{"compound": "ZnRaCl2F2", "space_group": "Cmc2_1, No. 36", "method": "TASK", "computed difference between the minimum direct gap and the fundamental gap with the TASK functional [eV]": 0.07}
{"compound": "Ag4AsPSe6", "space_group": "Cm, No. 8", "method": "TASK", "computed difference between the minimum direct gap and the fundamental gap with the TASK functional [eV]": 0.00}
{"compound": "In6ZnAs4Se4", "space_group": "F-43m, No. 216", "method": "TASK", "computed difference between the minimum direct gap and the fundamental gap with the TASK functional [eV]": 0.00}
{"compound": "Be2PCl", "space_group": "I-42d, No. 122", "method": "TASK", "computed difference between the minimum direct gap and the fundamental gap with the TASK functional [eV]": 0.38}